First-principles data

cubic KCdF₃ in Pm3̄m, constrained to the KMnF₃ lattice | r2SCAN | shear modulus (Hill average) 28.99 GPa | Young's modulus (Hill average) 80.80 GPa | elastic constant C11 246.1 GPa | elastic constant C12 67.06 GPa | elastic constant C44 10.32 GPa | Poisson's ratio (Hill average) 0.394
monoclinic LaLuY₂O₆ in Pm | WC | hole mass (harmonic mean over directions) 1.032 m_e
ZrNBr, sheet, -2% biaxial strain in its plane | PBEsol | ionization energy 6.15 eV
rhombohedral Si₃C in R3m, -1% [0001] uniaxial strain | Tersoff (force field) | energy relative to the unstrained cell 1.084 meV/atom | uniaxial stress, positive in tension -2.391 GPa